Calculated properties

## Sn<sub>2</sub>Pd<sub>2</sub>Y (P4/nmm, #129)
r²SCAN results
E<sub>f</sub>: -0.8 eV per atom

## Sn<sub>2</sub>InAlBa<sub>4</sub>As<sub>2</sub> (Pm, #6)
r²SCAN results
remark: doubtful: it includes the strain energy of another functional's geometry
E<sub>f</sub>: -0.9 eV per atom

## BiAgSrBa (F-43m, #216)
LDA results
E<sub>f</sub>: -0.7 eV per atom

## PtNi<sub>3</sub>CoGe (P3m1, #156)
MACE-MPA-0 (machine-learned potential) results
E<sub>f</sub>: -0.1 eV per atom

## OsBaSbO<sub>6</sub> (P312, #149)
LDA results
remark: doubtful
E<sub>f</sub>: -2.0 eV per atom

## PtRhScCd (F-43m, #216)
vdW-DF-C09 results
E<sub>f</sub>: -0.8 eV per atom

## Ti3WRu3Co (P4mm)
GGA-PBEsol results
E<sub>f</sub>: -0.5 eV per atom

## VWIn (P3m1)
TPSS results
E<sub>f</sub>: 0.3 eV per atom

## InPtLi<sub>2</sub> (F-43m, #216)
vdW-DF-cx results
E<sub>f</sub>: -0.5 eV per atom

## Ga<sub>2</sub>Cu<sub>2</sub>Ca<sub>2</sub>Ba (R-3m, #166)
optPBE-vdW results
E<sub>f</sub>: -0.3 eV per atom

## Pt<sub>2</sub>NbTaSe<sub>6</sub>Te<sub>2</sub> (P3m1, #156)
rev-vdW-DF2 results
remark: doubtful: it includes the strain energy of another functional's geometry
E<sub>f</sub>: -0.4 eV per atom

## MnHgSeTe (P-4m2, #115)
LAK results
remark: not the ground state; doubtful: it includes the strain energy of another functional's geometry
E<sub>f</sub>: -0.4 eV per atom